Compound & System & Method & Remark & Result \\
\hline
CH3OH(ads) → CH3O(ads) + H(ads) on Rh(111) at a F precoverage of 11.9 nm⁻² & simulation cell of 1.01 nm² in the surface plane & RPBE//rev-vdW-DF2 & - & E_a from the adsorbed reactant 2.16 eV; reverse activation energy relative to the separately adsorbed products 0.52 eV; E_TS relative to the gas-phase reactant 1.71 eV; difference in gas-referenced transition-state energy between the covered and clean surfaces (covered − clean) 0.80 eV \\
dissociation of adsorbed N2H4 into 2 adsorbed NH2 on Ru(0001) with 2.9 preadsorbed CH2CHCH2 per nm² & simulation cell of 1.02 nm² in the surface plane & RPBE//rev-vdW-DF2 & - & E_a from the adsorbed reactant 0.49 eV; reverse activation energy relative to the separately adsorbed products 2.22 eV; difference in gas-referenced transition-state energy between the covered and clean surfaces (covered − clean) 0.98 eV \\
dissociation of adsorbed CH3C(O)CHC(CH2)O into CH3CCHC(CH2)O* and O* on Al-terminated NiAl(100) & - & r2SCAN+rVV10//rev-vdW-DF2 & the same calculation in rev-vdW-DF2 missed its lab check & E_a from the adsorbed reactant 0.51 eV \\
dissociation of adsorbed CH3N(CH2)NH into adsorbed CH3N(CH)NH and H on Pt(111) & - & RPBE//rev-vdW-DF2 & - & E_a from the adsorbed reactant 0.28 eV \\